First-principles data

When tetragonal (P42/nmc) HfO2 with N on 3.12% of the anion sites and F on 3.12% of the anion sites (Hf32O60N2F2 periodic cell, no epitaxial constraint, relaxed lattice) is calculated with r²SCAN+rVV10 (remark: the tetragonal cell is distorted, and is tetragonal only on average), the mass density ρ is 10.490 g/cm^3 and the effective polar optical phonon frequency is 257 1/cm. When glassy Al60Ti40 (NM calculation) is calculated with RPBE on rescaled r²SCAN cells (remark: not checked against measurements; a learned potential made the glass), the material density is 3.44 g/cm^3. We ran r²SCAN+rVV10 on polar orthorhombic (Pca21) ZrO2 with uncompensated vacancies on 1.56% of the O sites (stress-free, Zr32O63 cell) and found that its mass density ρ is 6.023 g/cm^3 and its effective polar optical phonon frequency is 309 1/cm. We ran r²SCAN+rVV10 on Cd-doped monoclinic HfO2 (P21/c) with Cd on 9.38% of cation sites and charge-compensating vacancies on 4.69% of O sites (fully relaxed, single Hf29Cd3O61 SQS) and found that its mass density ρ is 9.739 g/cm^3 and its effective polar optical phonon frequency is 332 1/cm.